DFT results

r2SCAN-D4//ωB97X-D3(BJ) predicts that the dissociation of SiHBr into SiH and Br in the gas phase (remark: not checked against measurements) has a bond dissociation energy at 0 K of 3.78 eV.

r2SCAN-D4//ωB97X-D3(BJ) predicts that the gas-phase dissociation NbF4(NHMe) → NbF4 + NHMe (remark: not checked against measurements) has a bond dissociation energy at 0 K of 3.30 eV.

ωB97M-V//ωB97X-D3(BJ) gives the gas-phase dissociation PEt → P + C2H5 (remark: not checked against measurements) a bond dissociation energy at 0 K of 2.64 eV.

ωB97M-V//ωB97X-D3(BJ) predicts that the fragmentation of GaO into gallium and oxygen atoms in the vapor phase (remark: not checked against measurements) has a bond dissociation energy at 0 K of 4.02 eV.

ωB97M-V//ωB97X-D3(BJ) gives Si–NiPr2 bond cleavage in gas-phase Si(NiPr2) (remark: not checked against measurements) a bond dissociation energy at 0 K of 3.88 eV.

r2SCAN-D4//ωB97X-D3(BJ) predicts that bond scission in a free MoO(OH) molecule to form MoO and OH (remark: not checked against measurements) has a bond dissociation energy at 0 K of 4.88 eV.

ωB97M-V//ωB97X-D3(BJ) predicts that the gas-phase dissociation AlMe(iBu) → Al(iBu) + CH3 (remark: not checked against measurements) has a bond dissociation energy at 0 K of 1.84 eV.

PBE0-D3(BJ)//ωB97X-D3(BJ) predicts that the gas-phase dissociation MnCpF → MnCp + F (remark: not checked against measurements) has a bond dissociation energy at 0 K of 5.32 eV.

r2SCAN-D4//ωB97X-D3(BJ) predicts that the dissociation of GaH3(PH3) into GaH2(PH3) and H in the gas phase (remark: not checked against measurements) has a bond dissociation energy at 0 K of 3.29 eV.

ωB97M-V//ωB97X-D3(BJ) gives the gas-phase dissociation SeOF4 → SeF4 + O (remark: not checked against measurements) a bond dissociation energy at 0 K of 1.74 eV.

PBE0-D3(BJ)//ωB97X-D3(BJ) gives the gas-phase dissociation tBuCHO → (CH3)3CCO + H (parent molecule: 2,2-dimethylpropanal) (remark: not checked against measurements) a bond dissociation energy at 0 K of 3.65 eV.

ωB97M-V//ωB97X-D3(BJ) gives the gas-phase dissociation AlMe3(NH3) → AlMe3 + NH3 (remark: not checked against measurements) a bond dissociation energy at 0 K of 0.97 eV.

r2SCAN-D4//ωB97X-D3(BJ) gives the gas-phase dissociation LaCl2(SMe) → LaCl2 + SMe (remark: not checked against measurements) a bond dissociation energy at 0 K of 3.62 eV.

B2GP-PLYP-D3(BJ)//ωB97X-D3(BJ) predicts that the gas-phase dissociation In(SH)2 → In(SH) + SH (remark: not checked against measurements) has a bond dissociation energy at 0 K of 1.33 eV.

B2GP-PLYP-D3(BJ)//ωB97X-D3(BJ) predicts that the gas-phase dissociation AlMe2(SiMe3) → AlMe(SiMe3) + CH3 (remark: not checked against measurements) has a bond dissociation energy at 0 K of 3.33 eV.

PBE0-D3(BJ)//ωB97X-D3(BJ) gives the gas-phase dissociation Si(iBu)Cl2 → Si(iBu)Cl + Cl (remark: not checked against measurements) a bond dissociation energy at 0 K of 3.58 eV.

PBE0-D3(BJ)//ωB97X-D3(BJ) gives the gas-phase dissociation SiMe(OEt)3 → Si(OEt)3 + CH3 (remark: not checked against measurements) a bond dissociation energy at 0 K of 3.99 eV.

PBE0-D3(BJ)//ωB97X-D3(BJ) predicts that the gas-phase dissociation Cu(hfac)(vtms) → Cu(vtms) + hfac (hfac: hexafluoroacetylacetonato, vtms: vinyltrimethylsilane) (remark: not checked against measurements) has a bond dissociation energy at 0 K of 5.10 eV.

ωB97M-V//ωB97X-D3(BJ) predicts that bond scission in a free Mn(CO)3 molecule to form Mn(CO)2 and CO (remark: not checked against measurements) has a bond dissociation energy at 0 K of 0.90 eV.

PBE0-D3(BJ)//ωB97X-D3(BJ) gives the dissociation of RuCl2Br into RuClBr and Cl in the gas phase (remark: not checked against measurements) a bond dissociation energy at 0 K of 2.53 eV.

PBE0-D3(BJ)//ωB97X-D3(BJ) gives the dissociation of AsOI2 into AsI2 and O in the gas phase (remark: not checked against measurements) a bond dissociation energy at 0 K of 3.38 eV.

ωB97M-V//ωB97X-D3(BJ) gives the gas-phase dissociation RuF3Cl → RuF3 + Cl (remark: not checked against measurements; a ground state's spin is unsure) a bond dissociation energy at 0 K of 2.20 eV.

B2GP-PLYP-D3(BJ)//ωB97X-D3(BJ) predicts that the gas-phase dissociation GeH2(NMe3) → GeH2 + NMe3 (remark: not checked against measurements) has a bond dissociation energy at 0 K of 1.26 eV.

r2SCAN-D4//ωB97X-D3(BJ) predicts that the dissociation of P(O)H2 into P(O)H and H in the gas phase (remark: not checked against measurements) has a bond dissociation energy at 0 K of 2.33 eV.

B2GP-PLYP-D3(BJ)//ωB97X-D3(BJ) gives the gas-phase dissociation TiF3(NH3) → TiF3 + NH3 (remark: not checked against measurements) a bond dissociation energy at 0 K of 1.04 eV.

ωB97M-V//ωB97X-D3(BJ) gives the dissociation of MoSF into MoS and F in the gas phase (remark: not checked against measurements) a bond dissociation energy at 0 K of 5.66 eV.

ωB97M-V//ωB97X-D3(BJ) predicts that the gas-phase dissociation InBr3(thf) → InBr3 + THF (thf: tetrahydrofuran) (remark: not checked against measurements) has a bond dissociation energy at 0 K of 1.12 eV.

PBE0-D3(BJ)//ωB97X-D3(BJ) predicts that the dissociation of ZrH2F2 into ZrH2F and F in the gas phase (remark: not checked against measurements) has a bond dissociation energy at 0 K of 6.77 eV.

B2GP-PLYP-D3(BJ)//ωB97X-D3(BJ) predicts that bond scission in a free InF(NH2) molecule to form InF and NH2 (remark: not checked against measurements) has a bond dissociation energy at 0 K of 0.75 eV.

PBE0-D3(BJ)//ωB97X-D3(BJ) gives the gas-phase dissociation SnH(vinyl) → SnH + C2H3 (remark: not checked against measurements) a bond dissociation energy at 0 K of 2.66 eV.

CCSD(T)//ωB97X-D3(BJ) predicts that the dissociation of CrO2H2 into CrO2H and H in the gas phase (remark: not checked against measurements; some of this molecule's thresholds have a large triples correction) has a bond dissociation energy at 0 K of 2.42 eV.

PBE0-D3(BJ)//ωB97X-D3(BJ) predicts that the gas-phase dissociation FeOBr2 → FeBr2 + O (remark: not checked against measurements) has a bond dissociation energy at 0 K of 2.20 eV.